Crystal & Symmetry & Case & Functional & Remark & Substitution energy [eV] \\
\hline
Mg2Ta2Ir3 & R-3m & Pt substitutional on Ir (PtIr) (11-fold site), 1 in 12 & GGA-PBEsol & - & -0.15 \\
Pd2Ge & P31m & In substitutional on Pd (InPd) (11-fold site), 1 in 18 & r2SCAN meta-GGA & - & 1.00 \\
HgZn2Se3 & Cc & As substitutional on Se (AsSe) (site 2 of 3), 1 in 18 & GGA-PBEsol & - & 1.67 \\
BaIr2In9 & P6/mmm & Zn substitutional on In (ZnIn) (10-fold site), 1 in 18 & r²SCAN+SOC & doubtful: it includes the strain energy of another functional's geometry & 0.29 \\
Hf3ZrSSe7 & P3m1 & Bi substituting for Se (site 7 of 7), 1 in 21 & PET-OMat-S+D3(BJ) (machine-learned potential) & - & 2.72 \\
Pt5Se8Te2 & P-1 & S substitutional on Se (SSe) (site 1 of 4), 1 in 16 & HSE06+D3(BJ) & - & -0.03 \\
A15 trichromium silicide & - & In substitutional on Cr (InCr), 1 in 24 & r2SCAN meta-GGA & - & 3.77 \\
CaCuBN & P4/nmm & Cd substitutional on Ca (CdCa), 1 in 8 & GGA-PBEsol & - & 3.89 \\
NaCdSb & P4/nmm & Al substitutional on Cd (AlCd), 1 in 8 & r²SCAN+SOC & doubtful & 0.60 \\
magnesium orthosilicate (Mg2SiO4) & Cmc2_1 & Cr substitutional on Mg (CrMg) (4-fold site), 1 in 12 & HSE06 hybrid DFT & - & 2.03 \\
ScW2Al4 & I4/mmm & Sn substitutional on Al (SnAl), 1 in 16 & rSCAN & doubtful: it includes the strain energy of another functional's geometry & 1.13 \\
Ru3Sn7 & Im-3m & Pd substitutional on Ru (PdRu), 1 in 12 & r²SCAN+rVV10 & - & -0.79 \\
Al3N2P & Cm & Ge substitutional on Al (GeAl) (site 5 of 6), 1 in 36 & r2SCAN meta-GGA & doubtful & 3.13 \\
Hf3S4Te2 & P3m1 & Zr substituting for Hf (site 2 of 3), 1 in 12 & HSE06+D3(BJ) & - & 0.02 \\
TaNbWAl9 & Fmm2 & Si substituting for Al (next to 8 Al, 2 Nb, 1 Ta and 1 W), 1 in 27 & r2SCAN meta-GGA & - & 0.75 \\
Ta8Ag & I4/mmm & In substituting for Ag, 1 in 5 & r²SCAN+SOC & doubtful: it includes the strain energy of another functional's geometry & -0.71 \\
LaRhSn2 & R-3m & Co substitutional on Rh (CoRh), 1 in 8 & SevenNet-l3i5 (machine-learned potential) & - & 1.11 \\
Nb2V2C3 & R3m & W substituting for Nb (6-fold site), 1 in 8 & optB86b-vdW & doubtful: it includes the strain energy of another functional's geometry & 1.01 \\
PtAgCuAl9 & P4mm & Pb substitutional on Al (PbAl) (site 9 of 9), 1 in 36 & rev-vdW-DF2 & doubtful: it includes the strain energy of another functional's geometry & 1.63 \\
beryllium diphosphide (BeP2) & C2/c & Sc substitutional on Be (ScBe) (site 2 of 2), 1 in 8 & DFT-LDA & doubtful: it includes the strain energy of another functional's geometry & 0.84 \\
Pt2Cu3 & C2/m & Zn substituting for Pt, 1 in 12 & r²SCAN+rVV10 & doubtful: it includes the strain energy of another functional's geometry & -0.63 \\
monoclinic zirconium oxide & P2_1/c & Bi substitutional on Zr (BiZr), 1 in 16 & MACE-MPA-0 (machine-learned potential) & - & 7.21 \\
chalcopyrite copper gallium disulfide & - & Ge substitutional on S (GeS), 1 in 16 & GGA-PBEsol & - & 2.51 \\
MoSi2-type Au2Al & - & As substitutional on Al (AsAl), 1 in 9 & r2SCAN meta-GGA & - & 1.95 \\